First-principles data

the reaction Ru(cymene)(tmm)* → Ru(cymene)* + tmm* on Ru(0001) precovered with 7.5 O per nm², 1.59 nm² cell, cymene: p-cymene, tmm: trimethylenemethane
functional: harmonic transition-state theory on rev-vdW-DF2
remark: this method missed its lab check on clean surfaces' barriers; only an estimate, as no saddle converged; may be too fast, as any rise to the separated fragments isn't counted
log10 of the forward rate constant in s⁻¹ (200 °C): 10.7
log10 of the forward rate constant in s⁻¹ (300 °C): 11.0
log10 of the forward rate constant in s⁻¹ (400 °C): 11.3

the reaction MoCp(CO)2(NO)* → MoCp(CO)2* + NO* on Mo(110) precovered with 4.6 NH per nm², 1.75 nm² cell
functional: harmonic transition-state theory on r²SCAN+rVV10//rev-vdW-DF2
remark: the same calculation in rev-vdW-DF2 missed its lab check on clean surfaces' barriers; an adsorbed state may be short-lived; the saddle has no imaginary mode on a rigid slab; a lower path, on which other bonds change too, may exist; may be too fast, as any rise to the separated fragments isn't counted
log10 of the forward rate constant in s⁻¹ (200 °C): 3.9
log10 of the forward rate constant in s⁻¹ (300 °C): 5.4
log10 of the forward rate constant in s⁻¹ (400 °C): 6.4

the reaction CHC(CF3)O* + O* → CC(CF3)O* + OH* on Ir(100)
functional: harmonic transition-state theory on rev-vdW-DF2
remark: this method missed its lab check on barriers
log10 of the forward rate constant in s⁻¹ (200 °C, per site at unit coverages): 6.7
log10 of the forward rate constant in s⁻¹ (300 °C, per site at unit coverages): 7.7
log10 of the forward rate constant in s⁻¹ (400 °C, per site at unit coverages): 8.5
log10 of the backward rate constant in s⁻¹ (300 °C, per site at unit coverages): 9.2

reaction Rh(Cp)* → Rh(cyclo[CCHCHCHCH])* + H* on Rh(100)
functional: harmonic transition-state theory on RPBE//rev-vdW-DF2
log10 of the forward rate constant in s⁻¹ (200 °C): -1.3
log10 of the forward rate constant in s⁻¹ (300 °C): 1.1
log10 of the forward rate constant in s⁻¹ (400 °C): 2.7